First-principles data

AuAgCl6 (P312, #149), +2.25% shear strain between [0001] and [1-100] by WC (remark: doubtful: the gap is so narrow that the bands may be crossed or inverted) → calculated Eg (direct) 0.252 eV
Fr4AuBr3 (Cmmm, #65) by GGA-PBEsol → polycrystalline shear wave velocity 0.957 km/s, Debye temperature derived from elastic moduli 87.27 K
TiTaCo2Si2 (Amm2, #38) by HISS+SOC → calculated band gap 0.0 eV
CsLuO2 (R-3m) by r²SCAN → orientationally averaged effective hole mass (harmonic average) 1.218 mₑ
Pt2Ni2CuRu3 (Fmmm), -1% biaxial strain in the (001) plane by PET-MAD-S 1.6 (machine-learned potential) → volume 13 A^3/atom
CoFBr (P21/m, #11) by BEEF-vdW → net magnetization 1.0 Bohr magnetons per atom
Mg2Cd3Se3Te2 (R3m) by HSE (remark: without LO-TO splitting) → highest phonon wavenumber at q = 0 (without LO–TO splitting) 315 cm-1
Mg3Pd2In (P4/mmm) by GGA-PBEsol → intrinsic resistivity at 300 K 6 μΩ-cm